Task: estimate the r2SCAN ΔSCF on r2SCAN+rVV10 geometries result for a surface O atom (bonded to H and 2 Zr; 0.1 Å above the adsorbate-free surface's top heavy atom) beside reacted hexafluoroacetylacetone (enol) (split into C5HF6O2 (on Zr) and H (on O)) on clean monoclinic ZrO2(-111) surface (0.75 nm⁻² coverage) (remark: its lab check passed, but had no case like this; other products may be lower).
Answer: O 1s core-electron binding energy (CEBE) from the adsorbate-free substrate's vacuum level on a scale anchored to one measured line 536.68 eV, O 1s relative binding energy (substrate line set to zero) 1.53 eV, O 1s CLS in the initial-state approximation, relative to the substrate peak 0.40 eV and final-state (screening) contribution to the O 1s binding energy shift from the substrate line 1.13 eV